Calculated properties

compound	case	theory	remark	enthalpy minus the summed enthalpies of the isolated reactants, all at 298 K [kJ mol⁻¹]
the reactant complex of the gas-phase ligand exchange SiH(N(CH3)2)3 + Al(CH3)3 → Si(CH3)(N(CH3)2)3 + AlH(CH3)2	singlet	ωB97M-V//ωB97X-D3(BJ)	not checked against measurements	-83.7